| compound | case | method | proportion of Ru 4d character in the extra electron's orbital at the rearranged anion geometry [%] | proportion of C 2p character in the extra electron's orbital at the rearranged anion geometry [%] | proportion of C 2s character in the extra electron's orbital at the rearranged anion geometry [%] | proportion of O 2p character in the extra electron's orbital at the rearranged anion geometry [%] | share of the molecular orbital holding the rearranged anion's excess electron that falls outside the free atoms' occupied shells [%] | rms radius of the added electron's orbital after rearrangement of the anion [Å] |
|---|---|---|---|---|---|---|---|---|
| gaseous Ru(vtms)(CO)3 | name: tricarbonyl(vinyltrimethylsilane)ruthenium | ωB97M-V//ωB97X-D3(BJ) | 42 | 23 | 13 | 9 | 9 | 1.9 |